Simulation summary

r²SCAN predicts that ThAsS in P4/nmm, no. 129 has a total magnetic moment per atom of 0.00 μB per atom.